Calculated properties

RbCON (R-3c)
functional: r2SCAN
volume: 16.2 Å³ per atom

Zr3La2O9 (P-1)
functional: r2SCAN, of the electrons alone, at long wavelengths
refractive index: 2.158
birefringence: 0.035

SeI3Br2 (Pmm2)
functional: r2SCAN+rVV10
density: 4.17 g/cm³
cohesive energy: 1.61 eV/atom
states at Fermi level: 0.112 per eV per atom

KGaSnO4 (Pna21)
functional: r2SCAN
magnetic moment: 0.00 μB per atom

InNaGeTe4 (I-4)
functional: PBEsol
magnetic moment: 0.00 μB per atom

RhSi3SbAs2 (Cm)
functional: r2SCAN+rVV10
density: 5.59 g/cm³
energy above competing phases: 51 meV/atom
cohesive energy: 4.43 eV/atom

Mg2CaSb2 (P-3m1)
functional: HSE06
theoretical band gap: 1.35 eV

Ti3LaBaRbO9 (Pmn21)
functional: r2SCAN
magnetic moment: 0.00 μB per atom

Y2Zr3O9 (P1)
functional: r2SCAN
formation energy: -3.79 eV per atom

InHSe2 (Cmc21)
functional: r2SCAN with independent particles and vdW-DF-cx's gap, where absorption reaches 1 per μm
photon energy at which absorption reaches 1 per μm: 1.74 eV

Rh4MgY (P63mc)
functional: linear response in r2SCAN
electron-phonon coupling λ in r2SCAN: 0.28

CaTaP2 (P63/mmc)
functional: PBE
magnetic moment: 0.00 μB per atom

NaPaXe2Br6 (Fm-3m)
functional: r2SCAN+rVV10
energy above competing phases: 26 meV/atom

Cd2MgTeO6 (P21/c), temperature: 300
functional: Boltzmann equation in PET-MAD, on a structure that the potential relaxed and DFT didn't
mean lattice thermal conductivity at 300 K by the Boltzmann equation in a learned potential: 3.56 W/(m K)
lattice thermal conductivity in its best direction at 300 K by the Boltzmann equation in a learned potential: 3.92 W/(m K)
lattice thermal conductivity in its worst direction at 300 K by the Boltzmann equation in a learned potential: 3.02 W/(m K)
ratio of the best direction's lattice thermal conductivity to the worst's at 300 K by the Boltzmann equation in a learned potential: 1.30
mean lattice thermal conductivity with one isotope of each element at 300 K by the Boltzmann equation in a learned potential: 3.59 W/(m K)
mean width of the phonons, as a share of their frequency, at 300 K by the Boltzmann equation in a learned potential: 2.9 %

Cu4H (Pm-3m)
functional: r2SCAN
magnetic moment: 0.00 μB per atom

Mn3GeS4 (I4/mmm)
functional: r2SCAN+rVV10
formation energy: -0.85 eV per atom

Ba4NaB3N6 (Im-3m)
functional: r2SCAN
magnetic moment: 0.00 μB per atom

UTl4O5 (I4/m)
functional: r2SCAN
formation energy: -1.82 eV per atom

LiBH4 (Cmc21)
functional: PBEsol
magnetic moment: 0.00 μB per atom

TaBO4 (I41/amd)
functional: r2SCAN with independent particles and HSE06's gap
Abbe number: 40.3

In2CaTe3 (Immm)
functional: r2SCAN+rVV10
formation energy: -0.84 eV per atom

YNaO2 (R-3m)
functional: PBEsol
density: 4.37 g/cm³

cotunnite (PbCl2) (Pnma), temperature: 300, carriers: holes, doping: 19
functional: phonons at Γ and the response to a field (r2SCAN+rVV10)
static permittivity, as AMSET was given it: 31.7
polar phonon's effective energy: 23 meV

K6HCl3 (P3m1)
functional: r2SCAN, from the optical spectrum
plasma energy of the free electrons: 2.16 eV

SnCdNa2 (P63/mmc)
functional: r2SCAN+rVV10
plasmonic quality −ε1/ε2 at 1550 nm: 0.00
reflectance at 1550 nm: 37 %
transmittance of daylight through a film 10 nm thick: 16 %
contrast of the reflectance between polarisations at 1550 nm: 14 points

InAuMg (F-43m), compare: mixture
functional: PBEsol against the same mixture
energy in PBEsol above the mixture of its competing phases: -8 meV per atom

TlLiTe (Pnma)
functional: r2SCAN+rVV10
magnetic moment: 0.00 μB per atom

MgK2Br4 (I4/mmm)
functional: r2SCAN+rVV10
lowest optical vibration: 41 cm⁻¹
highest vibration at Γ, with the longitudinal shift: 288 cm⁻¹
total width of the hyperbolic ranges: 127 cm⁻¹

Sc3Be4Si2B2 (I4/mmm)
functional: PBEsol
formation energy: -0.48 eV per atom

LiMgPS4 (I-4)
functional: PBEsol
largest coupling of a shear thickness vibration: 6.7 %
largest transverse coefficient e31,f of a clamped film: 0.40 C/m²
largest harvesting figure e31,f²/ε: 2.4 GPa

CsZnSiTe3 (C2/m)
functional: PBEsol
density: 5.04 g/cm³

BiF3 (Fm-3m)
functional: r2SCAN
theoretical least direct gap: 4.93 eV